formula, system, functional, calculated band gap [eV]
SnGeSSe3, 2D sheet, HSE06, 1.00